Computed values

1. Pt₂GeSi (space group Pmc2₁), +2% biaxial strain in the (001) plane, other dimensions held: SevenNet-0 (machine-learned potential) E(ε) − E(0) 12.08 meV atom⁻¹, mean biaxial stress (tension positive) 5.618 GPa
2. zinc-blende ZnSe, -0.5% biaxial strain in the (001) plane: DFT (PBE) E(ε) − E(0) 0.383 meV atom⁻¹
3. paraelectric LiNbO₃, +1.5% biaxial strain in the (0001) plane, other dimensions held: DFT (PBE) E(ε) − E(0) 4.349 meV atom⁻¹, mean biaxial stress (tension positive) 4.606 GPa
4. CaMg₂As₂ (space group P3̄m1), -0.8% biaxial strain in the (0001) plane: PBE+D4 (remark: doubtful: the cell isn't fully relaxed) E(ε) − E(0) -1.138 meV atom⁻¹, mean biaxial stress (tension positive) -0.907 GPa
5. InGaAlP₃ (space group P3m1), +1.5% biaxial strain in the (11-20) plane: GFN1-xTB (tight binding) E(ε) − E(0) 4.314 meV atom⁻¹, mean biaxial stress (tension positive) 1.984 GPa
6. AlN (space group Fm-3m), +1% biaxial strain in the (111) plane: MACE-MPA-0 (machine-learned potential) E(ε) − E(0) 3.403 meV atom⁻¹, mean biaxial stress (tension positive) 6.401 GPa
7. Si₅GeN₈ (space group Pm), -2.4% biaxial strain in the (100) plane, other dimensions held: SevenNet-l3i5 (machine-learned potential) E(ε) − E(0) 21.32 meV atom⁻¹, mean biaxial stress (tension positive) -13.63 GPa
8. HfGeO₄ (space group I4₁/a), -1.5% uniaxial strain along [100]: DFT (PBE) E(ε) − E(0) 2.409 meV atom⁻¹, uniaxial tensile stress (negative in compression) -4.656 GPa
9. HgZnTe₂ (space group P4̄m2), -4.5% uniaxial strain along [001], other dimensions held: PET-OMat-S (machine-learned potential) E(ε) − E(0) 10.90 meV atom⁻¹, uniaxial tensile stress (negative in compression) -2.414 GPa
10. HfTi3C3N (space group R3m), -1.5% biaxial strain in the (0001) plane: GFN1-xTB (tight binding) E(ε) − E(0) 6.245 meV atom⁻¹, mean biaxial stress (tension positive) -7.422 GPa
11. L12 LaPd₃, -1% biaxial strain in the (001) plane: PET-MAD-S 1.6 (machine-learned potential) E(ε) − E(0) 2.034 meV atom⁻¹, mean biaxial stress (tension positive) -1.789 GPa
12. CaCuO2 (space group P4/mmm), +1.2% biaxial strain in the (001) plane: MACE-MPA-0 (machine-learned potential) E(ε) − E(0) 4.273 meV atom⁻¹, mean biaxial stress (tension positive) 4.626 GPa
13. B19 TiPd (space group Pmma), +3% uniaxial strain along [010]: PET-MAD-S 1.6 (machine-learned potential) E(ε) − E(0) 7.311 meV atom⁻¹, uniaxial tensile stress (negative in compression) 4.610 GPa
14. GaAlP2 (space group P-4m2), -1.6% biaxial strain in the (100) plane: GFN1-xTB (tight binding) E(ε) − E(0) 4.880 meV atom⁻¹, mean biaxial stress (tension positive) -2.286 GPa
15. Cd₂SeTe (space group P3m1), -3% uniaxial strain along [1-100], other dimensions held: AM05 E(ε) − E(0) 5.840 meV atom⁻¹, uniaxial tensile stress (negative in compression) -1.971 GPa
16. Mg₅Hg₃S₄Se₄ (space group R3m), +3% biaxial strain in the (0001) plane, other dimensions held: DFT (PBE) E(ε) − E(0) 15.32 meV atom⁻¹, mean biaxial stress (tension positive) 2.958 GPa
17. Ba3FeN3 (space group P63/m), -3% biaxial strain in the (0001) plane: MACE-MPA-0 (machine-learned potential) E(ε) − E(0) 11.39 meV atom⁻¹, mean biaxial stress (tension positive) -2.822 GPa
18. NaLiV₂O₆ (space group C2/c), +2% biaxial strain in the (001) plane, other dimensions held: PET-OMat-S (machine-learned potential) E(ε) − E(0) 1.729 meV atom⁻¹, mean biaxial stress (tension positive) 0.888 GPa
19. raspite (PbWO₄) (space group P2₁/c), -0.5% uniaxial strain along [100]: PET-OMat-S (machine-learned potential) E(ε) − E(0) 0.068 meV atom⁻¹, uniaxial tensile stress (negative in compression) -0.255 GPa
20. NbReGe2Si2 (space group Cm), -1% biaxial strain in the (001) plane: MACE-MPA-0 (machine-learned potential) E(ε) − E(0) 3.051 meV atom⁻¹, mean biaxial stress (tension positive) -3.466 GPa
21. Mg₂CdZnO₄ (space group P4mm), +1.6% uniaxial strain along [110]: PW91 E(ε) − E(0) 1.405 meV atom⁻¹, uniaxial tensile stress (negative in compression) 2.583 GPa
22. ZnNi₂O₄ (space group Imma), -1.5% uniaxial strain along [100]: MACE-MPA-0 (machine-learned potential) (remark: doubtful) E(ε) − E(0) -0.918 meV atom⁻¹, uniaxial tensile stress (negative in compression) 0.379 GPa
23. cubic antiperovskite Ca₃PbO, +2% uniaxial strain along [110]: AM05 E(ε) − E(0) 3.049 meV atom⁻¹, uniaxial tensile stress (negative in compression) 2.153 GPa
24. BiVO4 (space group P4/nbm), +2% biaxial strain in the (001) plane, other dimensions held: DFT (PBEsol) E(ε) − E(0) 8.065 meV atom⁻¹, mean biaxial stress (tension positive) 4.974 GPa